Simulation summary

Interstitial H complexed with La on the Al site in alpha-aluminium oxide (R-3c) (charge -1) was studied in r2SCAN (remark: such values missed their lab check, which had only other elements), where its initial-state Al 2p BE shift vs. pristine bulk (one atom, 2.1 Å from defect center) equals -0.25 eV, its initial-state Al 2p BE shift vs. pristine bulk (one atom, 2.5 Å from defect center) equals -0.34 eV, its initial-state Al 2p core-level binding-energy shift relative to the perfect crystal, averaged over 2 atoms 2.6 Å from the defect center equals -0.43 eV and its initial-state Al 2p BE shift vs. pristine bulk (one atom, 3.3 Å from defect center) equals -0.66 eV.